Calculated properties

Task: estimate the HSE06 result for an Os_Zr center in monoclinic zirconium(IV) oxide in P21/c, monoclinic (charge +3, spin 1/2, about C1 symmetry, nucleus: O with 1 Os at 1.82 Å and 2 Zr at 2.30 to 2.32 Å, 1.82 Å from the atom with the most spin).
Answer: ¹⁷O isotropic hyperfine coupling constant -0.10 MHz, anisotropic ¹⁷O hyperfine coupling constant b (A∥ = a + 2b) -14.2 MHz, ¹⁷O CQ 6.42 MHz, quadrupole asymmetry parameter 0.46, Voronoi spin population of the atom 0.032 electrons and PAW-sphere p spin population of the atom 0.013 electrons

Q: What does PBEsol on HSE06 geometries give for an In_Hf-La_Hf pair in monoclinic hafnium(IV) oxide (charge -1, spin 1/2, about C1 symmetry, nucleus: O with 1 Hf at 2.06 Å, 1 In at 2.08 Å, 1 O at 2.12 Å and 1 La at 2.35 Å, 2.12 Å from the atom with the most spin) (remark: this charge is never the stable one)?
A: The ¹⁷O isotropic hyperfine coupling constant is -41.2 MHz, the anisotropic ¹⁷O hyperfine coupling constant b (A∥ = a + 2b) is -66.0 MHz, the ¹⁷O CQ is -5.79 MHz and the Voronoi spin population of the atom is 0.415 electrons.

Task: estimate the HSE06 result for a substitutional bismuth impurity at the aluminum site in corundum (Al₂O₃) (charge -1, spin 1/2, about C3 symmetry, nucleus: O with 3 Al at 1.81 to 1.91 Å and 1 Bi at 2.14 Å, 2.14 Å from the atom with the most spin, mean of 3 alike).
Answer: ¹⁷O isotropic hyperfine coupling constant 1.00 MHz, anisotropic ¹⁷O hyperfine coupling constant b (A∥ = a + 2b) -3.71 MHz, ¹⁷O CQ -2.28 MHz, quadrupole asymmetry parameter 0.75, Voronoi spin population of the atom 0.028 electrons and PAW-sphere p spin population of the atom 0.009 electrons

Task: estimate the PBEsol on HSE06 geometries result for F on O's site next to Sc on Hf's site in HfZrO4 in Pc (polar orthorhombic phase, Hf and Zr in alternate (001) planes, charge +1, spin 1/2, on the O site with 2 Hf and 1 Zr at a mean 2.11 Å, about C1 symmetry, nucleus: O with 2 Zr at 2.03 to 2.27 Å and 1 Hf at 2.12 Å, 2.56 Å from the atom with the most spin) (remark: a lower, rearranged state exists).
Answer: ¹⁷O isotropic hyperfine coupling constant -9.34 MHz, anisotropic ¹⁷O hyperfine coupling constant b (A∥ = a + 2b) -22.0 MHz, ¹⁷O CQ 1.90 MHz and Voronoi spin population of the atom 0.141 electrons